In-Zn-O in the amorphous phase (In:Zn at. ratio 1:2), In atom (bonded to 6 O; 3.81 Å from the defect) at an O vacancy holding two H (charge 0; as two H on metals; the missing O was bonded to 2 In and 2 Zn; nearest metals Zn at 1.9 Å, In at 2.4 Å, Zn at 2.6 Å, In at 2.8 Å and Zn at 3.0 Å) by HSE06 on r2SCAN geometries (remark: such values missed their lab check, which had only other elements; a learned potential made the glass; the sign means little, as η is near 1) -> C_Q(¹¹⁵In) -191 MHz